DFT results

TeO$_{2}$Br$_{2}$ (space group P4/mmm) was studied in r2SCAN+D3(BJ), where its density of states within about 0.2 eV of the Fermi level equals 0.508 states/eV per atom.

Within PBEsol+DMFT, SrMn$_{2}$N$_{3}$ (space group Cmcm) (-2.25% biaxial strain in (010), no Poisson relaxation) is found to have a largest lasting moment of a d shell in the paramagnet of 0.594 μB, a largest instantaneous moment of a d shell of 1.982 μB and a mass enhancement of the quasiparticles of 1.651.

Within DFT-PBEsol, Au3Cu (space group Pm-3m) is found to have a mean Fermi velocity of 8.201 10⁵ m/s, a shear modulus (Hill average) of 35.74 GPa, a Young's modulus (Hill average) of 100.3 GPa, an elastic constant C11 of 203.1 GPa, an elastic constant C12 of 158.8 GPa and an elastic constant C44 of 49.27 GPa.

Ag2PF8 (space group C2/m) was studied in r2SCAN+D3(BJ), where its formation energy equals -2.09 eV per atom.

Within SCAN, BaRhIrSn$_{2}$ (space group P4/nmm) is found to have a volume of 22.9 Å³ per atom.

Rb4KI5 (space group Immm) was studied in DFT-PBEsol, where its volume equals 47.5 Å³ per atom.

Within DFT-PBEsol, Rb$_{2}$GeClBr$_{5}$ (space group I4mm) is found to have a volume of 30.8 Å³ per atom.

Ru$_{2}$HfGe$_{2}$ (space group I4/mmm) was studied in MS2, where its density of states within about 0.2 eV of the Fermi level equals 0.324 states/eV per atom.

Within DFT-PBEsol, Hf4MgN2O (space group P-6m2) is found to have a computed band gap of 0.00 eV.

Within HSE03, Pt$_{6}$NiBi (space group P4/mmm) (remark: doubtful: the run may have ended in a false, metastable or unconverged electronic or spin state) is found to have a density of states within about 0.2 eV of the Fermi level of 0.556 states/eV per atom, a spin polarisation near the Fermi level of -6.97 % and a largest spin moment on one atom of 1.054 μB.

Ba$_{2}$MgSeO$_{6}$ (space group Fm$\bar{3}$m) was studied in revTPSS, where its onset of strong absorption (10 per μm) equals 5.634 eV, its reflectance at 589 nm equals 14.53 %, its refractive index at 589 nm equals 2.208, its extinction coefficient at 589 nm equals 0.204, its refractive index at 193 nm equals 2.427 and its extinction coefficient at 193 nm equals 0.451.

ZrPtSi (space group Pnma) (-1% strain applied along the [001] axis) was studied in DFT-HSE06, where its computed band gap equals 0.00 eV.

HfWTi3C5 (space group R3m) was studied in DFT-PBEsol, where its formation energy equals -0.76 eV per atom.

In the lab, Ti0.5Zr0.5O2 (Pbcn) shows a refractive index of 2.2 (film, at 500 nm). Within DFT-HSE06, ordered Ti$_{0.5}$Zr$_{0.5}$O$_{2}$ (space group C2/m) is found to have an onset of strong absorption (10 per μm) of 5.028 eV, a reflectance at 589 nm of 12.86 %, a refractive index at 589 nm of 2.118, an extinction coefficient at 589 nm of 0.000, a refractive index at 193 nm of 2.176 and an extinction coefficient at 193 nm of 1.283.

Within DFT-HSE06, Ca2GeS4 (space group P21/m) (on the lattice of Sr2GeS4) is found to have a computed smallest direct gap of 3.316 eV.

Within DFT-r2SCAN, ordered In$_{0.2}$Al$_{0.8}$Sb (space group Imm2) is found to have a hole mass (harmonic mean over directions) of 0.203 m_e.